Computed values

Formula	Symmetry	Theory	ΔE(VB1–VB2) [eV]
C20H24F6N6O2Si	P-1	r²SCAN+rVV10	0.06
cesium silver zinc fluoride Cs$_2$AgZn$_2$F$_7$	I4/mmm	DFT (r2SCAN)	0.00
radium palladium oxide RaPdO$_2$	Cmcm	DFT (r2SCAN)	0.44
cesium silver scandium chloride CsAgScCl$_5$	C2/c	r²SCAN+rVV10	0.14
monoclinic caesium hydrogen sulfate	-	DFT (r2SCAN)	0.00
cesium aluminum telluride Cs$_3$AlTe$_3$	P2$_1$/c	r²SCAN+rVV10	0.00
rubidium lithium thallium chloride RbLiTl$_2$Cl$_8$	R32	r²SCAN+rVV10	0.00
SrYAgTe$_2$Se	Cmcm	r²SCAN+rVV10	0.00
CuInSiTe4	I-4	r²SCAN+rVV10	0.00
FeAsP	P2/m	DFT (r2SCAN)	0.12
NaLi2Tl3Br6	C2/m	r²SCAN+rVV10	0.44
CsVOBr$_4$	C2	r²SCAN+rVV10	0.32
CdIn$_4$P$_4$Se	R3m	r²SCAN+rVV10	0.00
strontium lanthanum gold selenide SrLaAuSe$_3$	Cmcm	r²SCAN+rVV10	0.00
TlCu$_2$BrCl$_2$	P2$_1$/m	r²SCAN+rVV10	0.00
barium indium arsenide Ba$_3$InAs$_3$	Pnma	r²SCAN+rVV10	0.00
zinc indium fluoride ZnIn$_2$F$_4$	I4/mmm	DFT (r2SCAN)	0.14
C14H10ClNO2	P-1	r²SCAN+rVV10	0.12
Ca$_4$AlTi$_3$Si$_4$O$_{19}$F	P$\bar{1}$	DFT (r2SCAN)	0.00
Sr$_2$Sb$_2$S$_5$	P2$_1$/c	r²SCAN+rVV10	0.00
C$_{19}$H$_{15}$NO$_3$S	P$\bar{1}$	r²SCAN+rVV10	0.07
(C6H8N2)(C6Br2F4)	P-1	r²SCAN+rVV10	0.06
potassium calcium copper chloride K$_2$CaCu$_2$Cl$_6$	C2/m	r²SCAN+rVV10	0.02
lithium indium fluoride LiInF$_4$	Pbcn	DFT (r2SCAN)	0.00